* CdAl₄P₄Se (R3m, no. 160), at 300 kelvin: r²SCAN percentage ratio of third-order to harmonic forces under classical thermal sampling 16, four-phonon percentage of the total scattering rate of heat-carrying phonons 15, coherence contribution to lattice thermal conductivity in percent 1
* Ba₄SiAs₄ (P4̄3n, no. 218), at 300 kelvin: r²SCAN+rVV10 percentage ratio of third-order to harmonic forces under classical thermal sampling 21, four-phonon percentage of the total scattering rate of heat-carrying phonons 3, coherence contribution to lattice thermal conductivity in percent 21